Computed values

When ordered Hf0.75Zr1.25Al (space group Cm, No. 8) is calculated with AM05 (remark: doubtful: it includes the strain energy of another functional's geometry), the mixing enthalpy with respect to P-62m Zr2Al and P-62m Hf2Al is 4.074 meV atom⁻¹.